Within rev-vdW-DF2, the reaction Ru(EtCp)2* → Ru(cyclo[C(CHCH3)CHCHCHCH])(EtCp)* + H* on Ru(0001) precovered with 7.5 NH per nm² (cell cross-section 1.59 nm^2) (remark: this method missed its lab check on clean surfaces' barriers; any barrier to entering the layer is left out) is found to have an energy of the transition state relative to the gas-phase reactant of 0.08 eV. Within rev-vdW-DF2, the cleavage of Al(C₂H₅)₃* into Al(C₂H₅)₂* and C₂H₅* on the aluminum-terminated (001) face of theta-CuAl₂ already bearing 4.1 adsorbed C₂H₅ per square nanometer (cell cross-section 1.46 nm^2) (remark: this method missed its lab check on clean surfaces' barriers; the layer rearranges into a higher form than its reference, and a lower one may exist; getting through the layer probably has a higher barrier) is found to have an energy of the transition state relative to the gas-phase reactant of -0.44 eV. the ligand dissociation step on Rh(111) (BH₂OC(CF₃)(CHC(CF₃)(O))* → hfac* + BH₂*) (hfac: hexafluoroacetylacetonate) was studied in rev-vdW-DF2 (remark: this method missed its lab check; the barrier may be far too high, as the path may not begin at the reactant's lowest pose), where its energy of the transition state relative to the gas-phase reactant equals -1.68 eV. Within RPBE//rev-vdW-DF2, the reaction Mo((CH3)3CN)2(N(CH3)2)2* → Mo((CH3)3CN)2(CH3NCH2)(N(CH3)2)* + H* on Mo(110) precovered with 11.4 Si per nm² (cell cross-section 1.75 nm^2) (remark: the barrier may be too high, as the path starts above the reactants' lowest state) is found to have an energy of the transition state relative to the gas-phase reactant of 2.11 eV and an energy of the transition state less that on the clean surface, both relative to the gas of 2.06 eV. Within RPBE//rev-vdW-DF2, the reaction Si2H6* → 2 SiH3* on Si-terminated C54-TiSi2(111) precovered with 4.4 CH3CH(CH3)O per nm² (cell cross-section 1.36 nm^2) (remark: the layer has a lower arrangement that the search missed; the surface itself rearranges; counts from the reactant's rearranged layer; the top may be too high, as its layer is in a higher form than the reactant's; the search may have missed a lower arrangement of the layer; only an estimate, as no saddle converged) is found to have an energy of the transition state relative to the gas-phase reactant of 2.34 eV. Within RPBE//rev-vdW-DF2, hydrogen transfer from adsorbed Si₃H₈ to the Si-terminated TiSi(210) surface (b < c < a setting) to form adsorbed SiH₃SiHSiH₃ (remark: it probably has a faster way to split) is found to have an energy of the transition state relative to the gas-phase reactant of -0.31 eV. Br transfer to the surface (MoO₂Br₂* → MoO₂Br* + Br*) on the Si-terminated (112) slab of tetragonal MoSi₂ with a preadsorbed O layer of 12.1 atoms nm⁻² (cell cross-section 1.24 nm^2) was studied in r2SCAN+rVV10//rev-vdW-DF2 (remark: the same calculation in rev-vdW-DF2 missed its lab check on clean surfaces' barriers; the layer has a lower arrangement that the search missed; the surface itself rearranges; the layer rearranges into a higher form than its reference, and a lower one may exist; may include a further rebuilding of the surface), where its energy of the transition state relative to the gas-phase reactant equals -0.24 eV. Within r2SCAN+rVV10//rev-vdW-DF2, the reaction Ir(EtCp)(cod)* → Ir(cyclo[C(CHCH3)CHCHCHCH])(cod)* + H* on Ir(111) precovered with 7.4 O per nm² (1.61 nm² cell, cod: 1,5-cyclooctadiene) (remark: the same calculation in rev-vdW-DF2 missed its lab check on clean surfaces' barriers) is found to have an energy of the transition state relative to the gas-phase reactant of -0.33 eV. Within optB88-vdW//rev-vdW-DF2, the reaction iPr-dad* → 2 CH3CH(CH3)NCH* on Ni/Si-terminated NiSi(111) (iPr-dad: 1,4-diisopropyl-1,4-diazabutadiene) (remark: the same calculation in rev-vdW-DF2 missed its lab check; the barrier may be too low, as DFT didn't follow the whole path) is found to have an energy of the transition state relative to the gas-phase reactant of -2.89 eV. Within r2SCAN+rVV10//rev-vdW-DF2, the reaction AlH2(Cp)* → AlH2* + (Cp)* on Al-terminated γ-TiAl(110) (remark: the same calculation in rev-vdW-DF2 missed its lab check; the slab's lower magnetic state isn't used) is found to have an energy of the transition state relative to the gas-phase reactant of -1.65 eV. Within optB88-vdW//rev-vdW-DF2, the loss of I from Al(CH₃CH(CH₂)CH₃)2I* to form Al(CH₃CH(CH₂)CH₃)2* + I* on the Al₃Sc(111) facet with a mixed aluminum–scandium top layer (remark: the same calculation in rev-vdW-DF2 missed its lab check) is found to have an energy of the transition state relative to the gas-phase reactant of -2.11 eV. the reaction Ni(iPr-amd)2* → Ni(iPr-amd)* + iPr-amd* on Al/Ni-terminated NiAl(110) (iPr-amd: N,N'-diisopropylacetamidinate) was studied in RPBE//rev-vdW-DF2 (remark: the barrier may be far too high, as the path may not begin at the reactant's lowest pose; only an estimate, as no saddle converged), where its energy of the transition state relative to the gas-phase reactant equals 2.22 eV. the dissociation of SiH₃OC(CH₃)(CHC(CH₃)(O))* into acac* and SiH₃* on Si-terminated CoSi₂(111) (acac: acetylacetonate) was studied in r2SCAN+rVV10//rev-vdW-DF2 (remark: the same calculation in rev-vdW-DF2 missed its lab check), where its energy of the transition state relative to the gas-phase reactant equals -0.55 eV. the elementary step SiHF₃* → SiF₃* + H* on the Si-terminated (011) surface of MnP-type RhSi (axes b < a < c) was studied in RPBE//rev-vdW-DF2 (remark: the saddle is mainly another motion than the bond's breaking), where its energy of the transition state relative to the gas-phase reactant equals 0.31 eV. Within RPBE//rev-vdW-DF2, the reaction SiHBr3* → SiHBr2* + Br* on Si-terminated TaSi2(10-12) (remark: a lower path, on which other bonds change too, may exist) is found to have an energy of the transition state relative to the gas-phase reactant of 0.70 eV. the surface reaction Si₃H₈_ads → SiH₃SiH₂_ads + SiH₃_ads at the Co/Si-terminated (100) surface of CoSi was studied in optB88-vdW//rev-vdW-DF2 (remark: the same calculation in rev-vdW-DF2 missed its lab check; it probably has a faster way to split), where its energy of the transition state relative to the gas-phase reactant equals -2.78 eV. the elementary step AlH(CH₃)₂* → Al(CH₃)₂* + H* at the Al/Rh-terminated (110) surface of RhAl was studied in optB88-vdW//rev-vdW-DF2 (remark: the same calculation in rev-vdW-DF2 missed its lab check; the top lies below the separated reactants or products), where its energy of the transition state relative to the gas-phase reactant equals -2.30 eV. the reaction Ir(EtCp)(cod)* → Ir(cyclo[C(CHCH3)CHCHCHCH])(cod)* + H* on Al/Ir-terminated IrAl(110) (cod: 1,5-cyclooctadiene) was studied in RPBE//rev-vdW-DF2, where its energy of the transition state relative to the gas-phase reactant equals 1.39 eV.